Simulation summary

Within r2SCAN meta-GGA, hexagonal YCdIn (P6_3mc) is found to have a colour CIELAB (L*) of 76, a colour CIELAB (a*) of 4, a colour CIELAB (b*) of 3 and a colour CIELAB (C*) of 5.
BaPtAs2 (P2/m) was studied in r2SCAN+rVV10, where its elastic constant (C11) equals 94.2 GPa, its elastic constant (C12) equals 61.4 GPa, its elastic constant (C13) equals 42.3 GPa, its elastic constant (C22) equals 194 GPa, its elastic constant (C23) equals 39.7 GPa and its elastic constant (C33) equals 77.5 GPa.
Within r2SCAN meta-GGA, tetragonal Y2Cu3ZnAl4 (P-4m2) is found to have a permittivity at 633 nm (ε1) of -3.3 and a permittivity at 633 nm (ε2) of 6.6.
hexagonal NaBaNiH3 (P6_3/mmc) was studied in r2SCAN meta-GGA, where its mean electron effective mass equals 0.49 m_e.
Within r2SCAN+rVV10, monoclinic AgAuTeSe3 (P2_1/m) is found to have a mean Bader basin volume (Ag) of 21.6 Å³, a mean Bader basin volume (Au) of 22.3 Å³, a mean Bader basin volume (Te) of 28.2 Å³ and a mean Bader basin volume (Se) of 25.8 Å³.
Within r2SCAN meta-GGA, tetragonal CaY4Au5 (P4/mmm) is found to have a colour CIELAB (L*) of 72, a colour CIELAB (a*) of 10, a colour CIELAB (b*) of 18 and a colour CIELAB (C*) of 21.
BiGaO3 (Cm) was studied in r2SCAN meta-GGA, where its volume equals 13 Å³/atom.
Within r2SCAN meta-GGA, rhombohedral Rb2U3HfO12 (R-3m) is found to have a hole mass (in the ab plane) of 8.1 m_e and a hole mass (along c) of 0.95 m_e.
Within r2SCAN meta-GGA, tetragonal ZrPd4Zn2Ga (P4/mmm) is found to have an interband ε2 (3 eV) of 15 and an interband ε2 (5 eV) of 8.1.
trigonal CsTl(SO4)2 (P-3) was studied in r2SCAN + SOC, where its valence spin splitting equals 0.00 meV, its valence spin splitting coefficient α equals 0.00 eV Å, its conduction spin splitting equals 0.00 meV and its conduction spin splitting coefficient α equals 0.00 eV Å.
Within r2SCAN meta-GGA, InVSe3 (P21/m) is found to have an elastic constant (C11) of 70.0 GPa, an elastic constant (C12) of 21.1 GPa, an elastic constant (C13) of -1.3 GPa, an elastic constant (C22) of 95.0 GPa, an elastic constant (C23) of 10.7 GPa and an elastic constant (C33) of 43.8 GPa.
monoclinic C3H9ClN2O2 (P2_1) was studied in r2SCAN+rVV10, where its electron density of states mass equals 9.3 m_e, its effective density of conduction states at 300 K equals 7.1e+20 per cm³, its distance to the next conduction band equals 0.00 eV, its hole mass equals 16 m_e, its hole density of states mass equals 22 m_e and its effective density of valence states at 300 K equals 2.7e+21 per cm³.
Tl3Ce2BiSe6 (C2/m) was studied in r2SCAN+rVV10, where its electron density of states mass equals 0.34 m_e, its effective density of conduction states at 300 K equals 5e+18 per cm³, its distance to the next conduction band of its spin equals 0.43 eV, its hole density of states mass equals 33 m_e, its effective density of valence states at 300 K equals 4.8e+21 per cm³ and its distance to the next valence band of its spin equals 0.65 eV.
Within r2SCAN meta-GGA, Co2VSi (Fm-3m) is found to have a formation energy of -0.5 eV/atom.
orthorhombic SrIr2Al3 (Cmcm) was studied in r2SCAN meta-GGA, where its mean Bader charge (Sr) equals 1.36 e, its mean Bader charge (Ir) equals -3.18 e and its mean Bader charge (Al) equals 1.67 e.
Zr2Au6Al (C2/m) was studied in r2SCAN meta-GGA, where its bulk modulus equals 152 GPa.